Calculated properties

Calculations on N diffusion along the Σ3 (110) twist grain boundary in bcc Mo with DFT (PBEsol) (remark: the same calculation in r2SCAN missed its lab check) yield a nitrogen interstitial migration energy in the [1-12] direction of 1.69 eV and a nitrogen interstitial migration energy in the [1-1-1] direction of 1.68 eV.